{"formula": "amorphous phase of In-Ga-Zn-O with 1:1:4 cation stoichiometry", "case": "In atom (with a share of the trapped electrons; neighbours O at 2.13, 2.13 and 2.14 Å; nearest metal In at 2.76 Å; 3.46 Å from the defect) at interstitial H (charge -1; as a hydroxyl; nearest metals Zn at 2.4 Å, Zn at 2.4 Å, Ga at 3.1 Å, In at 3.4 Å and Ga at 3.4 Å)", "xc": "DFT (r2SCAN)", "remark": "a learned potential made the glass; metals trap two of the electrons, and in HSE06 such forms are almost never as stable as charge +1", "defect-induced increase in the s-electron population of the atom's sphere": 0.14}
{"formula": "underdense amorphous InGaZnO4 of density 5.53 g/cm³", "case": "In atom (with a share of the trapped electrons; neighbours O at 2.17, 2.22, 2.23 and 2.27 Å; nearest metal Ga at 2.73 Å; 1.53 Å from the defect) at an O vacancy (charge 0; the missing O was bonded to 2 In and 1 Ga; nearest metals In at 1.5 Å, Ga at 1.7 Å, In at 2.5 Å, Zn at 3.2 Å and In at 3.5 Å)", "xc": "DFT (r2SCAN)", "remark": "a learned potential made the glass", "defect-induced increase in the s-electron population of the atom's sphere": 0.10}